Simulation summary

orthorhombic CaGeO₃ perovskite / r2SCAN / computed band gap: 2.9 eV